We ran DFT (LDA) on Mg2SnCdSe4 (space group C2/m, no. 12) (remark: doubtful: the gap is so narrow that the bands may be crossed or inverted) and found that its theoretical direct band gap is 1.371 eV.

When NbAu2Co (space group P4/mmm) is calculated with DFT (LDA), the net magnetization is 0.32 μB per atom.

We ran PET-OMAD-S (machine-learned potential) on AgCuHgZrS4 (space group I-4) (remark: without LO-TO splitting) and found that its top zone-centre optical mode is 361 1/cm.

We ran DFT (LDA) on CrPt2In (space group P4/mmm) (+1.2% biaxial strain in the (001) plane) and found that its maximum local spin moment is 3.385 Bohr magnetons.